Calculations on Co_Ga in gallium phosphide (lowest-energy structure taken separately for each charge) with DFT-r2SCAN (remark: not checked against measurements) yield a relaxation volume ΔV_rel of the 0 charge state of -6.7 Å3, a formation energy sensitivity to equibiaxial tensile strain in the (001) plane for the defect with charge 0, ∂E_form/∂ε of 42 meV/%, a minimum ∂E_form/∂ε over orientations, uniaxial tension along [110] with lateral relaxation, charge state 0 of 21 meV/% and a strain sensitivity of the defect formation energy under [110] uniaxial tensile stress, signed maximum over orientations (q = 0) of 21 meV/%.
Calculations on Mg_Al in sapphire (alumina) (lowest-energy structure taken separately for each charge) with DD-r2SCAN (remark: not checked against measurements) yield a relaxation volume of the defect with charge -1, electron chemical potential at the VBM of 4.5 Å3, a defect relaxation volume in charge state -1 at EF = E_CBM of -3.6 Å3, a rate of change of the formation energy with equibiaxial tensile strain in (001), charge -1, Fermi level at the top of the valence band of -215 meV/% and a strain derivative of the defect formation energy under uniaxial tension along [100], charge state -1, Fermi level at the VBM of -76 meV/%.
Calculations on Ga_Si in 3C-silicon carbide (lowest-energy structure taken separately for each charge) with DFT-r2SCAN (remark: not checked against measurements) yield a relaxation volume ΔV_rel of the 0 charge state of 4.2 Å3, a formation energy sensitivity to equibiaxial tensile strain in the (001) plane for the defect with charge 0, ∂E_form/∂ε of -81 meV/%, a minimum ∂E_form/∂ε over orientations, uniaxial tension along [110] with lateral relaxation, charge state 0 of -66 meV/% and a strain sensitivity of the defect formation energy under [110] uniaxial tensile stress, signed maximum over orientations (q = 0) of -20 meV/%.
Calculations on Vac_Si in calcium disilicide in R-3m (6c Si position, closest atom Si at 2.43 Å) with DFT-r2SCAN yield a defect relaxation volume (192-site supercell) of 3.7 Å3 and a minimum distance between the vacant lattice site and Si of 2.48 Å.
Calculations on N on O's site next to a vacancy of O in MgO in Fm-3m (in its lowest form at each charge) with DD-r2SCAN (remark: not checked against measurements) yield a relaxation volume ΔV_rel of the 0 charge state of 5.6 Å3.
Calculations on Cu_i in germanium (lowest-energy structure taken separately for each charge) with DD-r2SCAN yield a relaxation volume of the defect with charge +1, electron chemical potential at the VBM of 9.2 Å3, a defect relaxation volume in charge state +1 at EF = E_CBM of 17.0 Å3, a rate of change of the formation energy with equibiaxial tensile strain in (001), charge +1, Fermi level at the top of the valence band of -55 meV/% and a strain derivative of the defect formation energy under uniaxial tension along [110], charge state +1, Fermi level at the VBM of -27 meV/%.
Calculations on F_i in c-boron arsenide (in the energetically most favorable arrangement on its migration route) with DFT-r2SCAN (remark: a rival form or path lies close; not checked against measurements) yield a relaxation volume of the defect with charge -1, electron chemical potential at the VBM of 10.6 Å3 and a defect relaxation volume in charge state -1 at EF = E_CBM of 11.7 Å3.
Calculations on Al_C–B_C in diamond (carbon) (lowest-energy structure taken separately for each charge) with DD-r2SCAN yield a relaxation volume ΔV_rel of the 0 charge state of 10.7 Å3, a formation energy sensitivity to equibiaxial tensile strain in the (001) plane for the defect with charge 0, ∂E_form/∂ε of -560 meV/%, a minimum ∂E_form/∂ε over orientations, uniaxial tension along [110] with lateral relaxation, charge state 0 of -340 meV/% and a strain sensitivity of the defect formation energy under [110] uniaxial tensile stress, signed maximum over orientations (q = 0) of -214 meV/%.
With RPBE, we obtain for Mo_Al in aluminum (remark: the same calculation in PBEsol missed its lab check) a defect relaxation volume of -5.3 Å3, a slope of the defect formation energy versus biaxial strain in the (111) plane (tensile positive) of 27 meV/% and a slope of defect formation energy vs. axial tensile strain, uniaxial stress in the [100] direction of 7 meV/%.
Calculations on Si_Zr–H_i in baddeleyite (zirconia) (lowest-energy structure taken separately for each charge) with DD-r2SCAN (remark: not checked against measurements) yield a relaxation volume of the defect with charge +1, electron chemical potential at the VBM of 4.9 Å3, a defect relaxation volume in charge state +1 at EF = E_CBM of 5.2 Å3, a rate of change of the formation energy with equibiaxial tensile strain in (001), charge +1, Fermi level at the top of the valence band of 113 meV/% and a strain derivative of the defect formation energy under uniaxial tension along [100], charge state +1, Fermi level at the VBM of 64 meV/%.
Calculations on off-center O on Si's site in Ti5Si3 in P63/mcm with DFT-r2SCAN yield a defect relaxation volume (192-site supercell) of -3.2 Å3, a distance from the point-defect atom to the closest titanium atom of 1.96 Å and an O defect-atom offset from the site center, Δr of 1.06 Å.
Calculations on Vac_Be–Vac_O in wurtzite beryllium oxide in P63mc (lowest-energy structure taken separately for each charge) with DD-r2SCAN (remark: not checked against measurements) yield a relaxation volume of the defect with charge -2, electron chemical potential at the VBM of 2.4 Å3, a defect relaxation volume in charge state -2 at EF = E_CBM of -13.9 Å3, a rate of change of the formation energy with equibiaxial tensile strain in (001), charge -2, Fermi level at the top of the valence band of -158 meV/% and a strain derivative of the defect formation energy under uniaxial tension along [100], charge state -2, Fermi level at the VBM of -59 meV/%.